First-principles data

## Ta2S5 in #15
evGW0@r2SCAN results
computed energy gap: 1.22 eV